| compound | space group | system | method | remark | result |
|---|---|---|---|---|---|
| H–Ge(100)(2×1) with one Ge–H bond per dimer atom | - | O atom (in HO3; bonded to 2 O) of reacted O3 (turned into HO3 (with H from the slab, on Ge)), θ = 0.78 nm⁻² | r2SCAN on r2SCAN+rVV10 geometries | other products may be lower | ground-state Bader charge of O -0.06 e |
| ordered Hf0.5Zr0.5O2 | Pc | complex formed by a Ta substitutional on Hf and a La substitutional on Zr, ferroelectric orthorhombic phase with alternating (001) planes of Hf and Zr, q = 0 | r²SCAN | - | Bader partial charge q on one oxygen atom lying 3.1 Å from the defect center -1.32 e; Bader partial charge q on one oxygen atom lying 3.2 Å from the defect center -1.34 e; Bader partial charge q on one oxygen atom lying 3.4 Å from the defect center -1.34 e; Bader partial charge q on one oxygen atom lying 3.5 Å from the defect center -1.30 e; Bader partial charge q on one oxygen atom lying 3.7 Å from the defect center -1.33 e; Bader partial charge q on one oxygen atom lying 3.8 Å from the defect center -1.30 e |
| monoclinic HfO2 | - | complex formed by a Mg substitutional on Hf and a Mg substitutional on Hf, charge -2, atom: O with 1 O at 1.49 Å, 1 Mg at 2.04 Å and 1 Hf at 2.20 Å, 2.0 Å from the defect | r²SCAN | - | ground-state Bader charge of O -0.73 e; Bader charge difference Δq of O (defective minus pristine crystal) 0.56 e |
| hydroxyl-covered monoclinic ZrO2(-111) with a bridging OH density of 4.5 × 10¹⁴ cm⁻² | - | O atom (bonded to C and Hf, and to Zr of the surface; one of 2 alike) of intact adsorbed Hf(OMe)4, θ = 0.75 nm⁻² | r2SCAN on r2SCAN+rVV10 geometries | a bond of the surface opens | ground-state Bader charge of O -1.25 e; Bader charge of O with the core hole (hole charge included) -0.74 e; increase in the adsorbate's Bader electron population with the core hole (an overestimate of the charge transfer) 0.19; range (max − min) of O 1s shifts over like atoms in the initial-state approximation 0.06 eV |
| tetragonal SrTiO3 | I4/mcm | Mg on Ti's site next to Nb on Ti's site, charge -1 | r²SCAN | - | Bader partial charge q on one oxygen atom lying 0.2 Å from the defect center -1.33 e; O Bader charge (mean of 2 atoms, 2.7 Å from defect centre) -1.33 e; O Bader charge (mean of 4 atoms, 2.8 Å from defect centre) -1.33 e; O Bader charge (mean of 2 atoms, 2.9 Å from defect centre) -1.32 e; Bader partial charge q on one oxygen atom lying 3.9 Å from the defect center -1.32 e; Bader partial charge q on one oxygen atom lying 4.0 Å from the defect center -1.32 e |
| clean Rh(111) surface | - | O atom (bonded to N) of intact adsorbed Co(CO)3(NO), θ = 1.01 nm⁻² | r2SCAN on r2SCAN+rVV10 geometries | at best metastable, as a reacted form is lower | ground-state Bader charge of O -0.47 e |
| pristine surface of amorphous Al2O3 | - | surface O atom (bonded to 3 Al; 3.2 Å below the adsorbate-free surface's top heavy atom) beside reacted EtOH (split into C2H5O (on Al) and H (on O)), θ = 0.90 nm⁻² | r2SCAN on r2SCAN+rVV10 geometries | one small patch, and a learned potential made the glass; other products may be lower | ground-state Bader charge of O -1.68 e; Bader charge of O with the core hole (hole charge included) -0.97 e |
| (110) surface of molybdenum with a 2×1 superstructure of oxygen in threefold hollows at half-monolayer coverage | - | surface O atom (bonded to 3 Mo, and to Hf of the adsorbate; 0.3 Å above the adsorbate-free surface's top heavy atom) beside reacted Hf(MeCp)2Me(OMe) (split into C13H17HfO (on Mo and O) and CH3 (on Mo)), θ = 0.55 nm⁻² | r2SCAN on r2SCAN+rVV10 geometries | other products may be lower | ground-state Bader charge of O -1.24 e; Bader charge of O with the core hole (hole charge included) -0.82 e |
| A-type La2O3 | - | complex formed by a Si substitutional on La and a N substitutional on O, net charge +2, at the O lattice position having 4 La atoms 2.37 to 2.45 Å away | r²SCAN | - | Bader partial charge q on one oxygen atom lying 2.1 Å from the defect center -1.54 e; Bader partial charge q on one oxygen atom lying 2.2 Å from the defect center -0.96 e; Bader partial charge q on one oxygen atom lying 2.5 Å from the defect center -1.55 e; Bader partial charge q on one oxygen atom lying 2.6 Å from the defect center -1.55 e; Bader partial charge q on one lanthanum atom lying 2.9 Å from the defect center 2.07 e; Bader partial charge q on one oxygen atom lying 3.2 Å from the defect center -1.38 e |
| cubic Y2O3 | Ia-3 | Bi substitutional on Y, charge 0, on the Y site with 6 O at 2.28 Å, atom: O with 3 Y at 2.24 to 2.34 Å and 1 Bi at 2.37 Å, 2.4 Å from the defect | r²SCAN | - | ground-state Bader charge of O -1.42 e; Bader charge difference Δq of O (defective minus pristine crystal) 0.05 e |
| β-Ga2O3 | C2/m | Mg on Ga's site next to S on O's site, charge +3, on the O site with 3 Ga at 1.84 to 1.94 Å and the Ga site with 6 O at 1.94 to 2.07 Å | r²SCAN | - | Bader partial charge q on one oxygen atom lying 3.6 Å from the defect center -1.27 e; Bader partial charge q on one gallium atom lying 4.1 Å from the defect center 2.00 e; Bader partial charge q on one gallium atom lying 4.6 Å from the defect center 1.98 e |
| hydroxylated anatase TiO2 (001) facet with 4.7 singly coordinated OH groups per nm² | - | O atom (in C6H18N3O3Ti; bonded to 2 O) of the adsorbed product of the step O-Ti(NMe2)3* + O3 → O-Ti(NMe2)2(NMeCH2-OOOH)* (earlier: Ti(NMe2)4 binds at O-H and loses NMe2 as HNMe2), θ = 0.78 nm⁻² | r2SCAN on r2SCAN+rVV10 geometries | the real surface's full reconstruction is left out; the product may have lower forms; less sure, as electrons probably drifted into a level that the hole pulls down | Bader charge of O with the core hole (hole charge included) 0.01 e; increase in the adsorbate's Bader electron population with the core hole (an overestimate of the charge transfer) 0.15 |
| low quartz (SiO2) | - | complex formed by the K interstitial and a C substitutional on O, defect charge of -1 | r²SCAN | - | Bader partial charge q on one oxygen atom lying 4.8 Å from the defect center -1.61 e; Bader partial charge q on one oxygen atom lying 5.7 Å from the defect center -1.61 e |
| TaB2 | P6/mmm | interstitial O, most stable site, O next to 2 B | r²SCAN | the real crystal is probably full of vacancies, unlike this ideal one | net Bader charge of oxygen -1.68 e; O Bader volume 8.1 Å3 |
| excess oxygen atom in a-Ti47N33O20 | - | 1.94, 1.99 and 2.12 Å from nearby titanium atoms, at one cell's lowest-energy site | r²SCAN | a most stable site has a host atom moved to another place, and a lower one may have been missed; a learned potential made the glass | Bader effective charge of O -1.30 e; approximate V̄_O per atom -1.1 Å3; change in supercell magnetic moment upon O insertion -0.31 μB; largest displacement of any host atom (here N) 2.14 Å |
| clean Co(0001) surface | - | O atom (bonded to 3 Co of the surface) of the adsorbed product of the step OH* → O* + H* (earlier: OH is adsorbed alone), θ = 1.19 nm⁻² | r2SCAN on r2SCAN+rVV10 geometries | the product may have lower forms | ground-state Bader charge of O -0.96 e; Bader charge of O with the core hole (hole charge included) -0.71 e; m_spin at the O site (ground state) 0.20 μB; local spin moment ms(O) with the core hole present 0.10 μB; increase in the adsorbate's Bader electron population with the core hole (an overestimate of the charge transfer) 0.75 |
| bixbyite In2O3 | - | complex formed by a W substitutional on In and a C substitutional on O, net charge +3, at the In lattice position having 6 O atoms 2.13 to 2.23 Å away | r²SCAN | - | Bader partial charge q on one oxygen atom lying 1.5 Å from the defect center -1.08 e; Bader partial charge q on one oxygen atom lying 2.3 Å from the defect center -1.24 e; O Bader charge (mean of 2 atoms, 2.4 Å from defect centre) -1.23 e; Bader partial charge q on one oxygen atom lying 2.8 Å from the defect center -1.25 e; In Bader charge (mean of 3 atoms, 3.1 Å from defect centre) 1.88 e; Bader partial charge q on one oxygen atom lying 3.6 Å from the defect center -1.27 e |
| α-quartz GeO2 | P3121 | complex formed by the H interstitial and a F substitutional on O, defect charge of 0 | r²SCAN | - | Bader partial charge q on one oxygen atom lying 3.3 Å from the defect center -1.26 e; O Bader charge (mean of 2 atoms, 3.4 Å from defect centre) -1.25 e; Bader partial charge q on one germanium atom lying 3.4 Å from the defect center 2.52 e; Bader partial charge q on one oxygen atom lying 3.6 Å from the defect center -1.25 e; Bader partial charge q on one germanium atom lying 3.9 Å from the defect center 2.50 e; Bader partial charge q on one oxygen atom lying 3.9 Å from the defect center -1.26 e |
| rocksalt MgO | - | complex formed by a missing O atom and a Li substitutional on Mg, charge -1, atom: O with 5 Mg at 2.04 to 2.08 Å and 1 Li at 2.17 Å, 2.2 Å from the defect | r²SCAN | leaves out electrons in basins with no nucleus | ground-state Bader charge of O -1.67 e; Bader charge difference Δq of O (defective minus pristine crystal) 0.00 e |
| TiN(001)/monoclinic HfO2(010)/TiN(001) capacitor | - | added O atom (bonded to 6 Ti at 2.18 to 2.21 Å; 4.2 Å into the electrode from the electrode's outer plane) at O on N's site (4.2 Å into the electrode from the electrode's outer plane) in a stack | r²SCAN | one small model of the interface; the stack has a lower, rebuilt form | ground-state Bader charge of O -1.46 e |
| zircon-type ZrSiO4 | - | complex formed by a missing Zr atom and a F substitutional on O, defect charge of -3 | r²SCAN | - | O Bader charge (mean of 2 atoms, 3.3 Å from defect centre) -1.49 e; Bader partial charge q on one oxygen atom lying 3.4 Å from the defect center -1.45 e; Bader partial charge q on one silicon atom lying 3.4 Å from the defect center 3.19 e; O Bader charge (mean of 3 atoms, 3.5 Å from defect centre) -1.50 e |
| orthorhombic Hf0.5Zr0.5O2 between TiN(111) electrodes | - | O atom (bonded to 2 Hf at 2.13 Å and 2 Zr at 2.17 to 2.39 Å; 2.7 Å from the defect's centre; 3.8 Å into the orthorhombic Hf0.5Zr0.5O2 from the electrode's outer plane that the polarization points away from) at an O vacancy (1.4 Å outside the electrode's outer plane that the polarization points away from) in a stack | r²SCAN | one small model of the interface; the stack's own moments are left out | ground-state Bader charge of O -1.39 e |
| TiN(111) with a full NH adlayer extending the nitrogen sublattice | - | O atom (in C4H10AlO; bonded to C and Al; accepting an H bond from N) of the adsorbed product of the step N-H* + AlMe2(OiPr) → N-AlMe(OiPr)* + CH4, θ = 1.08 nm⁻² | r2SCAN on r2SCAN+rVV10 geometries | an idealized termination; the product may have lower forms | ground-state Bader charge of O -1.38 e |
| hydroxylated (0001) slab of wurtzite ZnO (bridging OH: 5.6 nm⁻²) | - | surface O atom (bonded to H and 2 Zn; accepting an H bond from O; 0.1 Å above the adsorbate-free surface's top heavy atom; one of 2 alike) beside intact adsorbed HfCp(NMe2)3, θ = 0.92 nm⁻² | r2SCAN on r2SCAN+rVV10 geometries | the slab has an unscreened polarization field; partly dissociated, with a bond stretched by over 18%; a bond of the surface opens; less sure, as electrons probably drifted into a level that the hole pulls down | Bader charge of O with the core hole (hole charge included) -0.82 e |